Calculated properties

| Formula | Symmetry | Theory | Result |
|---|---|---|---|
| vacancy-ordered double perovskite Br6Cs2Te | - | an optimally tuned hybrid (PBE-based, with a spin-orbit correction) | computed band gap indirectness (E_dir − E_g) from the optimally tuned hybrid 0.28 eV |
| tetragonal S2Te3Zn5 | I-4m2 | r2SCAN+rVV10 | volumetric mass density 5.27 g/cm^3; signed distance to the hull of all other phases (positive above) 59 meV atom⁻¹; energy of cohesion 2.86 eV per atom |
| Mg9Bi10 | R3m | r2SCAN+rVV10 | volumetric mass density 6.79 g/cm^3; energy of cohesion 2.40 eV per atom; total density of states (TDOS) at E_F 0.037 per eV per atom |
| Ni4MnO5 | C2/m | r2SCAN+U | E_f -1.38 eV per atom |
| Na2CuBe3As3 | Imm2 | HSE06 | computed min. direct gap 1.16 eV |
| trigonal N3NbSi | P3m1 | r2SCAN+rVV10 | volume per atom 11.6 Å3/atom |
| hexagonal AsBeK | P-6m2 | HSE06 | computed min. direct gap 1.82 eV |
| chalcopyrite N2SiZn | - | r2SCAN | volumetric mass density 4.93 g/cm^3; energy of cohesion 4.89 eV per atom |